DFT results

Crystal & Symmetry & Case & Method & Remark & Valence band maximum below the vacuum level [eV] \\
\hline
wurtzite-derived Mg$_2$SbN$_3$(100) surface & - & d$_{slab}$ = 15.4 Å & PBEsol+D3(BJ) & - & 4.92 \\
tin arsenide & - & freestanding sheet & LDA & - & 5.53 \\
Zn$_2$WO$_4$(001) surface & C2/c & d$_{slab}$ = 4.3 Å & WC & doubtful: the cells may differ in a second way, such as a distortion that only some of them made, so their differences needn't come from the stated change & 4.97 \\
ZnAlSbTe(11$\bar{2}$0) surface & R3m & d$_{slab}$ = 8.7 Å & LAK & - & 5.23 \\
Cd$_4$HgS$_4$Te(100) surface & Imm2 & d$_{slab}$ = 8.5 Å & GGA-PBEsol & - & 5.32 \\
CaLaAsSe(11$\bar{2}$0) surface & R3m & d$_{slab}$ = 10.7 Å & HSE & - & 4.06 \\
alpha-magnesium sesquicarbide(100) surface & - & d$_{slab}$ = 15.8 Å & GGA-PBEsol & - & 4.87 \\
CsAlSe$_2$(001) surface & C2/c & d$_{slab}$ = 11.1 Å & r²SCAN & - & 5.36 \\